First-principles data

MgSc<sub>2</sub>Ni (P4/mmm, no. 123) by HSE → calculated energy gap 0.0 eV
O1-NiO2 (P-3m1) by rVV10 → Voigt–Reuss–Hill shear modulus 46.46 GPa, isotropic Young's modulus in the Voigt–Reuss–Hill (VRH) scheme 116.6 GPa, second-order elastic constant C<sub>11</sub> 342.7 GPa, second-order elastic constant C<sub>12</sub> 84.71 GPa, second-order elastic constant C<sub>13</sub> 25.47 GPa
Ti<sub>2</sub>NbGa<sub>2</sub> (P4/mbm, no. 127) by GGA-PBEsol → average volume per atom 16 A^3/atom
LiCa<sub>2</sub>AgCl<sub>6</sub> (R3, no. 146), at 2 GPa by HSEsol → calculated energy gap 5.2 eV
PbHg<sub>5</sub>S<sub>2</sub>Te<sub>4</sub> (P3m1, no. 156) by CAM-B3LYP → average volume per atom 34 A^3/atom
PdHg<sub>6</sub> (R-3m, no. 166) by GGA-PBEsol → near-Fermi-level density of states (DOS, window half-width ≈ 0.2 eV) 0.373 states/eV per atom
chalcopyrite copper aluminum ditelluride by HSE → calculated minimum direct band gap 2.196 eV, harmonic average of the effective mass of holes over crystal directions 0.334 m0; vs experimental value: band gap = 2.06 eV
Ti<sub>2</sub>AlN (P6<sub>3</sub>/mmc, no. 194) by MACE-MPA-0 (machine-learned potential) → average volume per atom 13 A^3/atom
Ni<sub>7</sub>Cu<sub>2</sub> (P-31m, no. 162), at 8 GPa by HSE (remark: doubtful: the cells may be in different spin or electronic states, so their differences needn't come from the stated change) → average volume per atom 11 A^3/atom
Ti<sub>3</sub>MoN<sub>4</sub> (R-3m, no. 166), +3% (0001) biaxial strain, out-of-plane dimension fixed by LDA → near-Fermi-level density of states (DOS, window half-width ≈ 0.2 eV) 0.522 states/eV per atom
CaRhO (P42/mmc) by r²SCAN → near-Fermi-level density of states (DOS, window half-width ≈ 0.2 eV) 0.835 states/eV per atom
mixed-valence perovskite CsAuBr3, -2.4% isotropic strain within the (001) plane by GGA-PBEsol → average volume per atom 32 A^3/atom
Mn<sub>2</sub>Ga<sub>2</sub>AlIn (Cm, no. 8) by BEEF-vdW → near-Fermi-level density of states (DOS, window half-width ≈ 0.4 eV) 0.556 states/eV per atom, spin polarisation of the electronic states near the Fermi level -11.86 %, largest local magnetic moment (spin contribution) 1.793 μB
Ag<sub>4</sub>In<sub>4</sub>Se<sub>5</sub>S<sub>3</sub> (P1, no. 1), -2% biaxial strain parallel to (001) by evGW0@PBEsol → calculated energy gap 0.9 eV
Fr<sub>2</sub>ZnCdAs<sub>2</sub> (P-6m2, no. 187), +1.5% biaxial strain parallel to (0001) by PET-MAD-S 1.6 (machine-learned potential) → strain-induced change in total energy 4.088 meV/atom, average in-plane stress (σ<sub>xx</sub> + σ<sub>yy</sub>)/2 (tensile > 0) 1.221 GPa
Ba<sub>2</sub>UZnO<sub>6</sub> (Fm-3m, no. 225) by PBEsol+U (remark: doubtful) → harmonic average of the effective mass of holes over crystal directions 1.296 m0
Sn<sub>2</sub>PtS<sub>3</sub>Se<sub>3</sub> (P3m1, no. 156), [1-100] axis strained uniaxially by -1% by HSE06+D3 → calculated energy gap 1.0 eV
Li2CaAg2P2 (R-3m) by WC (remark: doubtful: it includes the strain energy of another functional's geometry) → enthalpy of formation -0.7 eV per atom
La2Si2O7 (Fd-3m) by GGA-PBEsol (remark: doubtful) → harmonic average of the effective mass of holes over crystal directions 0.798 m0
MgCu5Sn (P4/mmm) by GGA-PBEsol → reflectance R at λ = 589 nm 78.42 %, n at 589 nm 1.080, 589 nm extinction coefficient 3.961, n at 193 nm 0.819, 193 nm extinction coefficient 1.806, lowest Γ-point phonon frequency excluding acoustic modes (imaginary reported as negative) 82.34 cm-1
CaPdS<sub>2</sub>O (Cmcm, no. 63) by r²SCAN → enthalpy of formation -1.1 eV per atom
NbWS<sub>2</sub>Se<sub>2</sub> (Pm, no. 6) by HSE06+D3(BJ) (remark: doubtful: it includes the strain energy of another functional's geometry) → enthalpy of formation -0.9 eV per atom
Ti8Ru3Pd (P4/mmm) by GGA-PBEsol (remark: without LO-TO splitting) → highest optical phonon frequency at Γ 333 cm-1
LiGaSnSe<sub>4</sub> (I-4, no. 82) by MACE-MPA-0 (machine-learned potential) → compression modulus 21 GPa